First-principles data

We ran harmonic transition-state theory on RPBE//rev-vdW-DF2 on the reaction CN* → C* + N* on Si-terminated Mo$_5$Si$_3$(110) and found that its base-10 logarithm of the forward reaction rate constant in s⁻¹ at 200 °C is -10.8, its base-10 logarithm of the forward reaction rate constant in s⁻¹ at 300 °C is -6.7, its base-10 logarithm of the forward reaction rate constant in s⁻¹ at 400 °C is -3.8 and its log₁₀(k_−1/s⁻¹), reverse step, per site with θ = 1 for each reacting adsorbate, T = 300 °C is -3.4.